HSE06 on r2SCAN geometries predicts that an interstitial Ag atom in amorphous hydrogenated silicon carbonitride, a-SiCN:H, containing 21 at.% H (+1 charge state, Fermi level at the middle of the gap, averaged over supercells using the most stable site in each) (remark: not checked against measurements; the glass is a bond-switching model; the guest binds to a flaw of the glass in some cells; the glass settled further in some cells) has a solution energy (against a free Ag atom) of -0.94 eV.

r2SCAN+rVV10//rev-vdW-DF2 gives SiH3CH3* → SiH2CH3* + H* on the Si-terminated CoSi2(111) surface with 1.8 PF3/nm² preadsorbed (A = 1.12 nm²) (remark: the same calculation in rev-vdW-DF2 missed its lab check on clean surfaces' barriers; any barrier to entering the layer is left out) an energy of the transition state relative to the gas-phase reactant of 0.01 eV.

HISS gives F on O's site in amorphous In-Ga oxide (In:Ga = 1:2) (mean over sites) (remark: a learned potential made the glass; not checked against measurements; a lower hop is often missed; one hop doesn't show how mobile it is; the sites that gave a value needn't be typical) a lowest single-hop barrier (charge +1, F moves to another place) of 1.79 eV.

DFT (PBEsol) gives m-phase Hf0.75Zr0.25O2 (P21/c) with a germanium content of 6.25% of all cations (cell and ions relaxed to zero stress, single Hf23Zr7Ge2O64 SQS cell) (remark: not checked against measurements) a shortest edge of the pseudocubic cell of 5.090 Å, a middle edge of the pseudocubic cell of 5.138 Å and a longest edge of the pseudocubic cell of 5.302 Å.

r2SCAN ΔSCF on r2SCAN+rVV10 geometries gives an F atom (bonded to Hf of the surface) of reacted MoF6 (split into F4Mo (on Hf and O) and 2 × F (on Hf)) on clean (001)-oriented monoclinic HfO2 surface (coverage 0.95 × 10¹⁴ cm⁻²) (remark: its lab check passed, but had no case like this; the surface is metastable, as it has a lower form; other products may be lower) a core-level F 1s binding energy (from the vacuum level of the adsorbate-free surface, calibrated to one measured line) of 689.72 eV.

PBEsol on HSE06 geometries gives a Si-on-Hf antisite defect next to a Hf vacancy defect in Hf1 O4 Si1 [I4_1/amd] (net charge 0, spin quantum number 1, approx. C1 local symmetry) a net spin on all the Hf atoms of -0.02 electrons, a net spin on all the O atoms of 2.04 electrons and a net spin on all the Si atoms of -0.02 electrons.

optB88-vdW on rev-vdW-DF2 geometries predicts that an ordered monolayer of the carboxylic acid C11H5F17O2 (R-COOH → RCOO* + ½ H2, R = 1H,1H,2H,2H-perfluorodecyl) on bare Co(0001) (remark: this kind of calculation missed its lab check) has a packing density with the lowest energy per molecule (out of 2.72, 3.17 and 3.81) of 3.81 molecules/nm².

DFT (PBEsol) gives the band of the O-H stretch of weakly hydrogen-bonded OH bonded to Ga (one mode per cell) at the reacting site before the step O-SiH2(NHtBu)* + H2O → O-SiH2(OH)* + tBuNH2 (earlier: SiH2(NHtBu)2 binds at O-H and loses NHtBu as tBuNH2) on amorphous InGaZnO4 surface with 6.9 OH groups per nm² (simulation cell of 1.2 nm²) (remark: not checked against measurements; one small patch, and a learned potential made the glass) an infrared intensity (per cell, field normal to the surface) of 26 km/mol.

r2SCAN+rVV10 predicts that the reaction Si-H* + Ta(NtBu)(NEt2)3 → Si-Ta(NtBu)(NEt2)2* + HNEt2 (ligand exchange on a hydrogen-ended surface) on Si(100)-(2×1), with one H on each dimer atom (1.18 nm² cell) (remark: its k-points omit Γ, so the gap may be too wide) has a highest occupied level of the slab (before the step, relative to vacuum) of -5.25 eV, a lowest unoccupied level of the slab (before the step, relative to vacuum) of -3.56 eV, a highest occupied level of the slab (after the step, with any gaseous product gone, relative to vacuum) of -4.40 eV and a lowest unoccupied level of the slab (after the step, with any gaseous product gone, relative to vacuum) of -2.72 eV.

hybrid DFT (HSE06) gives Al on Ge's site next to Al on Ge's site in alpha-quartz GeO2 [P3121] (charge -1, spin 1/2, about C1 symmetry, nucleus: O with 1 Ge at 1.70 Å and 1 Al at 1.72 Å, 2.88 Å from the atom with the most spin) a principal ¹⁷O hyperfine value (smallest in size) of 4.59 MHz, a principal ¹⁷O hyperfine value (middle in size) of 4.73 MHz, a principal ¹⁷O hyperfine value (largest in size) of -10.7 MHz and a core-polarization part of the isotropic ¹⁷O hyperfine coupling of 4.18 MHz.

DD-r2SCAN predicts that Ca on Al's site next to Zn on Al's site in wurtzite AlN [P63mc] (in its lowest form at each charge) (remark: not checked against measurements) has a lowest principal value of the elastic dipole (positive if it expands the crystal) (charge 0) of 16.8 eV, a middle principal value of the elastic dipole (positive if it expands the crystal) (charge 0) of 24.0 eV and a highest principal value of the elastic dipole (positive if it expands the crystal) (charge 0) of 24.4 eV.

ωB97M-V/C-PCM//B3LYP-D4 gives the aqueous cleavage of the Si-H bond of SiH(NH2)2-H (a cluster model of hydrogen-rich nitride or polysilazane) by water (model with 3 extra explicit waters, reacting associatively in pure water) (remark: this method missed its lab check) a Gibbs energy of the reactant complex relative to the separated reactants (25 °C) of 19.6 kJ/mol, a Gibbs energy of the first transition state relative to the separated reactants (Si-O forms and H transfer, 25 °C) of 76.4 kJ/mol, a Gibbs energy of the first intermediate relative to the separated reactants (adduct, 25 °C) of 59.0 kJ/mol, a Gibbs energy of the second intermediate relative to the separated reactants (adduct, 25 °C) of -8.4 kJ/mol, a Gibbs energy of the third transition state relative to the separated reactants (2 H transfers, 25 °C) of 25.7 kJ/mol and a Gibbs energy of the third intermediate relative to the separated reactants (adduct, 25 °C) of -16.8 kJ/mol.

HSE06-D3(BJ)//r2SCAN+rVV10 gives the reaction Co(acnac)* + Hacnac(g) → Co(acnac)2* + H* (on O) (acnac = 4-iminopent-2-en-2-olate) at a top Co atom (originally bonded to 5 O) on adsorbate-free CoO(100) (cell area 1.42 nm²) (remark: not checked against measurements; another spin state is close in energy; its electronic state is in doubt) a reaction energy of the ligand's uptake of -1.60 eV.

PBEsol ΔSCF on r2SCAN+rVV10 geometries gives a C atom (bonded to 4 C; one of 2 alike) of intact adsorbed 2,2,6,6-tetramethyl-3,5-heptanedione (enol) on pristine copper (111) substrate (coverage 0.67 × 10¹⁴ cm⁻²) (remark: not checked against measurements) a core-level C 1s binding-energy shift (relative to C bonded to 4 C in gaseous Hthd, a mean over 2 such atoms, after adding the adsorbate-free surface's work function) of -0.58 eV.

LAK on r2SCAN geometries gives a Ga atom (neighbours O at 1.87, 1.89, 1.95 and 1.98 Å; H at 1.93 Å; nearest metal In at 3.03 Å; 1.93 Å from the defect) at an O vacancy with one H 2.6 Å away (charge -1; as H on metal; the missing O was bonded to 3 In and 1 Ga; the metals nearest to the vacant site are In at 1.7 Å, Ga at 2.2 Å, In at 2.2 Å, Ga at 2.5 Å and Ga at 3.5 Å) in amorphous In-Ga-O with In:Ga = 2:1 (remark: such values missed their lab check; a learned potential made the glass; metals trap two of the electrons, and in HSE06 such forms are almost never as stable as charge +1) a quadrupole coupling C_Q of ⁷¹Ga of 10.5 MHz and a field-gradient asymmetry η of 0.39.

PW6B95-D3(BJ)//ωB97X-D3(BJ) gives the product adduct in the gas-phase ligand-exchange reaction of GaHF2 with AlH3 to give GaH2F and AlH2F (calculated as a singlet) (remark: not checked against measurements) an enthalpy at 298 K relative to the separated reactants of -283.4 kJ/mol.

r2SCAN+rVV10 gives a surface Ti atom (bonded to 5 O, and to O of the adsorbate; 0.6 Å below the adsorbate-free surface's top heavy atom) beside intact adsorbed AlMe2(OiPr) on bare anatase TiO2(101) (coverage 0.86 per nm²) a shortest bond length Ti-O of 1.83 Å, a longest bond length Ti-O of 2.07 Å and a bond length Ti-O (to the adsorbate) of 2.03 Å.

DFT (r2SCAN) predicts that an O atom (bonded to 3 Ga; 2.81 Å from the defect) at an O vacancy (charge 0; the missing O was bonded to 3 Ga; nearest metals Ga at 1.4 Å, Ga at 1.6 Å, Ga at 2.6 Å, Ga at 3.3 Å and Ga at 3.3 Å) in amorphous Ga-Zn oxide (Ga:Zn = 5:1) (remark: not checked against measurements; a learned potential made the glass; includes a lasting rearrangement of the glass; with the core hole its sign may differ) has an initial-state O 1s binding-energy shift (relative to its element's mean in the defect-free film) of 0.37 eV and an initial-state O 1s binding-energy shift (relative to the same atom without the defect) of -0.15 eV.

PBE0-D3(BJ)/SMD//B3LYP-D4 predicts that the aqueous cleavage of the Si-O bond of the silicon oxynitride cluster model Si(NH2)3-OSiH3 by OH⁻ with N(CH3)4⁺ (with 3 extra water molecules treated explicitly, 1 mol L⁻¹ preassembled etchant, via an associative pathway) (remark: this method missed its lab check; the change with temperature is unreliable) has a log10 of the Eyring rate per bond in s⁻¹ (80 °C, 1 mol/L of preassociated etchant) of 2.5.

harmonic transition-state theory on r2SCAN+rVV10//rev-vdW-DF2 gives the dissociation of adsorbed SiH(CH3)3 into adsorbed Si(CH3)3 and H on I-precovered Mo(110) (5.3 I atoms per nm²) (A = 1.12 nm²) (remark: the same calculation in rev-vdW-DF2 missed its lab check on clean surfaces' barriers; any barrier to entering the layer is left out; may be too fast, as any rise to the separated fragments isn't counted) a log10 of the reaction probability per collision from the gas (300 °C, if the layer doesn't block it) of -6.3.

RPBE//rev-vdW-DF2 predicts that the bond scission of adsorbed OOH that gives O2* and H* on platinum (111) has an activation barrier from the adsorbed reactant of 0.59 eV.

hybrid DFT (HSE06) predicts that a Ga substitutional on Al next to a Si substitutional on Al in theta-Al2O3 (charge-state-specific ground-state geometry) (remark: not checked against measurements) has a change in formation energy at a hydrostatic volume change of -1.5% (charge +1, Fermi level at the valence band top) of 13 meV, a change in formation energy at a hydrostatic volume change of +1.5% (charge +1, Fermi level at the valence band top) of -14 meV, a change in formation energy at -2% biaxial strain in the (001) plane (charge +1, Fermi level at the valence band top) of 48 meV, a change in formation energy at +2% biaxial strain in the (001) plane (charge +1, Fermi level at the valence band top) of -53 meV, a change in formation energy at -1% strain under uniaxial stress along [100] (charge +1, Fermi level at the valence band top) of 15 meV and a change in formation energy at +1% strain under uniaxial stress along [100] (charge +1, Fermi level at the valence band top) of -17 meV.

RPBE//r2SCAN+rVV10 predicts that the reaction O-InMe2* + MeNH2 → O-InMe(NHMe)* + CH4 (co-reactant's ligand exchange; following O-H* + InMe3 → O-InMe2* + CH4; the grafted In is bonded to one O and one OH of the surface) on α-cristobalite SiO2(101) surface with 4.9 single silanol groups/nm² (simulation cell of area 1.63 nm²) (remark: not checked against measurements; includes a rearrangement of the surface) has an adsorption energy before reaction (negative if bound) of -0.61 eV.

ωB97M-V//ωB97X-D3(BJ) gives gaseous Mo(vtms)(CO)4 (name: tetracarbonyl(vinyltrimethylsilane)molybdenum) (remark: a structure keeps a stray imaginary mode) a Mo 4d share of the orbital emptied by vertical ionization of 66 %, a O 2p share of the orbital emptied by vertical ionization of 17 %, a C 2p share of the orbital emptied by vertical ionization of 14 % and a root-mean-square radius of the orbital emptied by vertical ionization of 1.8 Å.